Calculated properties

Formula & Space group & Case & Theory & Energy of formation [eV] \\
\hline
Be1 Cd1 K4 O4 & I222 & neutral missing Cd atom (VCd), Cd-rich & DFT (r2SCAN) & 2.63 \\